First-principles data

SiC in Cm by PBEsol => shortest distance from Si to another atom 1.844 Å